DFT results

## OH-terminated amorphous SiO2 (4.1 OH nm⁻²), trimethylgallium adsorbed on a full inhibitor layer of (dimethylamino)trimethylsilane (bound by SiMe3(NMe2) + H* → SiC3H9* + C2H7N; 2.8 per nm²), less one molecule per cell,, surface cell area 1.45 nm²
transition-state theory on r2SCAN+rVV10 results
remark: not checked against measurements; one patch of a glass that a learned potential made; the slab has a lower form; with estimated vibrations
log10 of the rate constant for non-dissociative desorption in s⁻¹ at 150 °C: 11.7

## OH-terminated amorphous Al2O3 (7.2 OH nm⁻²), isopropoxodimethylaluminium adsorbed on a full inhibitor layer of (dimethylamino)trimethylsilane (bound by SiMe3(NMe2) + H* → SiC3H9* + C2H7N; 2.7 per nm²), surface cell area 1.11 nm²
transition-state theory on ωB97M-V//r2SCAN+rVV10 results
remark: not checked against measurements; one patch of a glass that a learned potential made; the slab has a lower form; with estimated vibrations
log10 of the rate constant for non-dissociative desorption in s⁻¹ at 150 °C: 4.9
log10 of the rate constant for non-dissociative desorption in s⁻¹ at 250 °C: 8.1
log10 of the rate constant for non-dissociative desorption in s⁻¹ at 350 °C: 10.3

## bare Pt(111) surface, HfCl4 adsorbed on a full inhibitor layer of trimethoxy(propyl)silane (bound by Si(nPr)(OMe)3 → SiC6H15O3* + ½ H2; 1.8 per nm²), surface cell area 1.67 nm²
transition-state theory on optB88-vdW//r2SCAN+rVV10 results
remark: not checked against measurements; with estimated vibrations
log10 of the rate constant for non-dissociative desorption in s⁻¹ at 150 °C: 1.6
log10 of the rate constant for non-dissociative desorption in s⁻¹ at 250 °C: 4.6
log10 of the rate constant for non-dissociative desorption in s⁻¹ at 350 °C: 6.6

## bare Mo(110) surface, Mo(CO)6 adsorbed on a full inhibitor layer of hexafluoroacetylacetone (enol) (bound by Hhfac → C5HO2F6* + ½ H2; 2.6 per nm²), less one molecule per cell,, surface cell area 1.54 nm²
transition-state theory on rev-vdW-DF2//r2SCAN+rVV10 results
remark: not checked against measurements; with estimated vibrations
log10 of the rate constant for non-dissociative desorption in s⁻¹ at 150 °C: 10.4
log10 of the rate constant for non-dissociative desorption in s⁻¹ at 250 °C: 12.3

## amorphous TiO2 at a coverage of 4.1 OH/nm² after conversion of one O-H* site to O-Mo(NMe₂)₃* by Mo(NMe₂)₄ with release of HNMe₂, H2 adsorbed, surface cell area 1.46 nm²
transition-state theory on rev-vdW-DF2//r2SCAN+rVV10 results
remark: not checked against measurements; one patch of a glass that a learned potential made; the precursor's own reaction is doubtful
log10 of the rate constant for non-dissociative desorption in s⁻¹ at 150 °C: 12.8
log10 of the rate constant for non-dissociative desorption in s⁻¹ at 250 °C: 12.8
log10 of the rate constant for non-dissociative desorption in s⁻¹ at 350 °C: 12.7
log10 of the rate constant for non-dissociative desorption in s⁻¹ at 450 °C: 12.6

## bare TiN(100) surface, Mo(CO)6 adsorbed on a full inhibitor layer of butanethiol (bound by BuSH → C4H9S* + ½ H2; 5.6 per nm²), surface cell area 1.78 nm²
transition-state theory on optB88-vdW//r2SCAN+rVV10 results
remark: not checked against measurements; its electronic state is in doubt; the reference layer relaxed to a lower form; with estimated vibrations
log10 of the rate constant for non-dissociative desorption in s⁻¹ at 150 °C: 12.7

## Cu2O(100) with 5.6 bridging OH per nm² (a model of copper's native oxide), carrying the product of O-H* + RuCpEt(CO)2 → O-RuEt(CO)2* + CpH, H2 adsorbed, surface cell area 1.43 nm²
transition-state theory on optB88-vdW//r2SCAN+rVV10 results
remark: not checked against measurements; the precursor's own reaction is doubtful
log10 of the rate constant for non-dissociative desorption in s⁻¹ at 150 °C: 12.8
log10 of the rate constant for non-dissociative desorption in s⁻¹ at 250 °C: 12.8
log10 of the rate constant for non-dissociative desorption in s⁻¹ at 350 °C: 12.8
log10 of the rate constant for non-dissociative desorption in s⁻¹ at 450 °C: 12.7

## OH-terminated amorphous HfO2 (6.7 OH nm⁻²), (cyclopentadienyl)tris(dimethylamido)hafnium adsorbed on a full inhibitor layer of 1,3-dimethylimidazol-2-ylidene (bound by IMe + H* → C5H9N2*; 0.8 per nm²), surface cell area 1.19 nm²
transition-state theory on optB88-vdW//r2SCAN+rVV10 results
remark: not checked against measurements; it binds more strongly between the inhibitors; one patch of a glass that a learned potential made; with estimated vibrations
log10 of the rate constant for non-dissociative desorption in s⁻¹ at 150 °C: 7.5
log10 of the rate constant for non-dissociative desorption in s⁻¹ at 250 °C: 10.5
log10 of the rate constant for non-dissociative desorption in s⁻¹ at 350 °C: 12.5

## silicon (100) surface, 2×1 dimer reconstruction, with one chlorine atom on each dimer atom, Si3H8 adsorbed, surface cell area 1.18 nm²
transition-state theory on HSE06-D3(BJ)//r2SCAN+rVV10 results
remark: not checked against measurements
log10 of the rate constant for non-dissociative desorption in s⁻¹ at 150 °C: 12.5

## hydroxylated monoclinic ZrO2(-111), with 4.5 bridging OH per nm², carrying the product of O-H* + MoCp2H2 → O-MoH2(C5H5)* + CpH, H2 adsorbed, surface cell area 1.33 nm²
transition-state theory on HSE06-D3(BJ)//r2SCAN+rVV10 results
remark: not checked against measurements
log10 of the rate constant for non-dissociative desorption in s⁻¹ at 150 °C: 12.8
log10 of the rate constant for non-dissociative desorption in s⁻¹ at 250 °C: 13.0
log10 of the rate constant for non-dissociative desorption in s⁻¹ at 350 °C: 13.1
log10 of the rate constant for non-dissociative desorption in s⁻¹ at 450 °C: 13.1

## bare W(110), tetrakis(dimethylamido)hafnium adsorbed on a full inhibitor layer of octylphosphonic acid (bound by OctPO3H2 → PC8H18O3* + ½ H2; 5.4 per nm²), 1.48 nm² cell
transition-state theory on optB88-vdW//r2SCAN+rVV10 results
remark: not checked against measurements; with estimated vibrations
log10 of the rate constant for non-dissociative desorption in s⁻¹ at 150 °C: 10.5
log10 of the rate constant for non-dissociative desorption in s⁻¹ at 250 °C: 12.2

## non-crystalline Si3N4 with 4.3 surface NH2 and 4.3 surface NH per square nanometer, bis(ethylcyclopentadienyl)ruthenium adsorbed on a full inhibitor layer of octylphosphonic acid (bound by OctPO3H2 + NH2* → PC8H18O3* + NH3; 4.3 per nm²), surface cell area 1.16 nm²
transition-state theory on HSE06-D3(BJ)//r2SCAN+rVV10 results
remark: not checked against measurements; one patch of a glass that a learned potential made; the slab has a lower form; with estimated vibrations
log10 of the rate constant for non-dissociative desorption in s⁻¹ at 150 °C: 12.4

## bare Cu(111) surface, bis(cyclopentadienyl)dimethylhafnium adsorbed on a full inhibitor layer of aniline (bound by aniline → C6H6N* + ½ H2; 5.4 per nm²), less one molecule per cell,, surface cell area 1.48 nm²
transition-state theory on r2SCAN+rVV10 results
remark: not checked against measurements; with estimated vibrations
log10 of the rate constant for non-dissociative desorption in s⁻¹ at 150 °C: 12.5

## bare Ru(0001) surface, (cyclopentadienyl)tris(dimethylamido)hafnium adsorbed on a full inhibitor layer of butyltrihydroxysilane (bound by Si(nBu)(OH)3 → SiC4H11O3* + ½ H2; 5.1 per nm²), less one molecule per cell,, surface cell area 1.57 nm²
transition-state theory on optB88-vdW//r2SCAN+rVV10 results
remark: not checked against measurements; the reference layer relaxed to a lower form; with estimated vibrations
log10 of the rate constant for non-dissociative desorption in s⁻¹ at 150 °C: 9.2
log10 of the rate constant for non-dissociative desorption in s⁻¹ at 250 °C: 11.1
log10 of the rate constant for non-dissociative desorption in s⁻¹ at 350 °C: 12.4

## pristine Si–Co–Si trilayer-terminated CoSi2(111), MoO2Cl2 adsorbed on a full inhibitor layer of (dimethylamino)trimethylsilane (bound by SiMe3(NMe2) → SiC5H14N* + H*; 2.7 per nm²), surface cell area 1.10 nm²
transition-state theory on optB88-vdW//r2SCAN+rVV10 results
remark: not checked against measurements; it binds more strongly between the inhibitors; rates may be too high at low temperature; with estimated vibrations
log10 of the rate constant for non-dissociative desorption in s⁻¹ at 250 °C: 11.4
log10 of the rate constant for non-dissociative desorption in s⁻¹ at 400 °C: 12.6

## bare Co(0001), tricarbonyl(trimethylenemethane)ruthenium adsorbed on a full inhibitor layer of butylphosphonic acid (bound by BuPO3H2 → PC4H10O3* + ½ H2; 5.4 per nm²), less one molecule per cell,, 1.47 nm² cell
transition-state theory on rev-vdW-DF2//r2SCAN+rVV10 results
remark: not checked against measurements; with estimated vibrations
log10 of the rate constant for non-dissociative desorption in s⁻¹ at 150 °C: 11.9
log10 of the rate constant for non-dissociative desorption in s⁻¹ at 250 °C: 13.0

## H-terminated 4H-SiC(0001) (one H per surface Si atom), MoCl5 adsorbed, surface cell area 0.98 nm²
transition-state theory on HSE06-D3(BJ)//r2SCAN+rVV10 results
remark: not checked against measurements; on the hexagonally stacked one of this polytype's two terraces
log10 of the rate constant for non-dissociative desorption in s⁻¹ at 150 °C: 11.1
log10 of the rate constant for non-dissociative desorption in s⁻¹ at 250 °C: 12.2
log10 of the rate constant for non-dissociative desorption in s⁻¹ at 350 °C: 12.9

## Si0.5Ge0.5(100)-(2×1), with one H on each dimer atom, MoO2Cl2 adsorbed, 1.22 nm² cell
transition-state theory on r2SCAN+rVV10 results
remark: not checked against measurements; one random arrangement of the alloy
log10 of the rate constant for non-dissociative desorption in s⁻¹ at 150 °C: 12.3

## disordered RuO2 layer on Ru(0001), with 3.8 OH per nm² (a model of ruthenium's native oxide), carrying the product of MoCl5 → MoCl4* + Cl*, H2 adsorbed, surface cell area 1.57 nm²
transition-state theory on optB88-vdW//r2SCAN+rVV10 results
remark: not checked against measurements; a structure isn't fully relaxed; its electronic state is in doubt; one patch of a glass that a learned potential made; the precursor's own reaction is doubtful
log10 of the rate constant for non-dissociative desorption in s⁻¹ at 150 °C: 12.8
log10 of the rate constant for non-dissociative desorption in s⁻¹ at 250 °C: 12.8
log10 of the rate constant for non-dissociative desorption in s⁻¹ at 350 °C: 12.7
log10 of the rate constant for non-dissociative desorption in s⁻¹ at 450 °C: 12.7

## hydroxylated hexagonal La2O3(0001), with 10.0 OH per nm², tetrakis(dimethylamido)hafnium adsorbed on a full inhibitor layer of butanethiol (bound by BuSH + OH* → C4H9S* + H2O; 5.8 per nm²), less one molecule per cell,, 1.20 nm² cell
transition-state theory on optB88-vdW//r2SCAN+rVV10 results
remark: not checked against measurements; the slab has a lower form; the surface has many forms, and lower ones may exist; with estimated vibrations
log10 of the rate constant for non-dissociative desorption in s⁻¹ at 150 °C: 8.4
log10 of the rate constant for non-dissociative desorption in s⁻¹ at 250 °C: 10.5
log10 of the rate constant for non-dissociative desorption in s⁻¹ at 350 °C: 11.8

## wurtzite-type CoO(0001) surface with a bridging OH coverage of 5.7 nm⁻² (model of the native oxide of Co), HfCl4 adsorbed on a full inhibitor layer of (dimethylamino)trimethylsilane (bound by SiMe3(NMe2) + H* → SiC3H9* + C2H7N; 2.8 per nm²), surface cell area 1.40 nm²
transition-state theory on HSE06-D3(BJ)//r2SCAN+rVV10 results
remark: not checked against measurements; with estimated vibrations
log10 of the rate constant for non-dissociative desorption in s⁻¹ at 150 °C: 12.5

## amorphous Ta2O5 with 4.7 OH per nm², carrying the product of O-H* + MoCp2H2 → O-MoH(C5H5)2* + H2, H2 adsorbed, 1.27 nm² cell
transition-state theory on ωB97M-V//r2SCAN+rVV10 results
remark: not checked against measurements; one patch of a glass that a learned potential made; the precursor's own reaction is doubtful; the slab has a lower form
log10 of the rate constant for non-dissociative desorption in s⁻¹ at 150 °C: 12.7
log10 of the rate constant for non-dissociative desorption in s⁻¹ at 250 °C: 12.8
log10 of the rate constant for non-dissociative desorption in s⁻¹ at 350 °C: 12.8
log10 of the rate constant for non-dissociative desorption in s⁻¹ at 450 °C: 12.8

## amorphous WO3 with 4.1 OH per nm² (a model of tungsten's native oxide), carrying the product of MoO2(acac)2 → MoO2(acac)* + acac*, H2 adsorbed, 1.46 nm² cell
transition-state theory on ωB97M-V//r2SCAN+rVV10 results
remark: not checked against measurements; one patch of a glass that a learned potential made; the precursor's own reaction is doubtful
log10 of the rate constant for non-dissociative desorption in s⁻¹ at 150 °C: 12.7
log10 of the rate constant for non-dissociative desorption in s⁻¹ at 250 °C: 12.7
log10 of the rate constant for non-dissociative desorption in s⁻¹ at 350 °C: 12.7
log10 of the rate constant for non-dissociative desorption in s⁻¹ at 450 °C: 12.7

## amorphous MoO3, OH coverage 4.1 nm⁻² (native MoOx model), tricarbonyl(trimethylenemethane)ruthenium adsorbed on a full inhibitor layer of butylphosphonic acid (bound by BuPO3H2 + OH* → PC4H10O3* + H2O; 3.4 per nm²), surface cell area 1.46 nm²
transition-state theory on HSE06-D3(BJ)//r2SCAN+rVV10 results
remark: not checked against measurements; one patch of a glass that a learned potential made; with estimated vibrations
log10 of the rate constant for non-dissociative desorption in s⁻¹ at 150 °C: 12.7